Calculations on a Ti_Zr center (site 1 of 2) in rhombohedral TaZr4Hf3N8 [R-3m] (1 in 8) with HSE06 yield an average DOS within approximately ±0.4 eV of the Fermi level of 0.284 states/eV per atom.
With r2SCAN, we obtain for a two-dimensional crystal of Al3GaN3Sb (remark: doubtful) an average DOS within approximately ±0.4 eV of the Fermi level of 0.125 states/eV per atom.
Calculations on a Ni_Cu[0] center in trigonal InCuNiHf [P-3m1] (32-atom cell, from the pure elements) with MACE-MPA-0 (machine-learned potential) yield a formation energy of -0.5 eV.
With r2SCAN, we obtain for a (100)-oriented tetragonal Ag2MgSiTe4 surface [I-42m] (9.4 Å film) (remark: doubtful: the cells may differ in a second way, such as a distortion that only some of them made, so their differences needn't come from the stated change) an E_surf of 0.6 J/m².
Calculations on a (11-20)-oriented trigonal AgCo3Ir2 surface [P3m1] (8.0 Å film) with PBEsol yield an electron work function of 4.6 eV.
Calculations on monoclinic SnGe2Si2 [C2/m] with MACE-MPA-0 (machine-learned potential) yield a formation energy per atom of 0.1 eV/atom.
With r²SCAN+SOC, we obtain for an I_Te center (4-fold site) in rhombohedral Ir3Te8 (1 in 32) an average DOS within approximately ±0.4 eV of the Fermi level of 0.277 states/eV per atom.
With LAK, we obtain for a V_Ge[0] center in rhombohedral Al4AgLaGe2 [R-3m] (32-atom cell) an average DOS within approximately ±0.4 eV of the Fermi level of 0.251 states/eV per atom.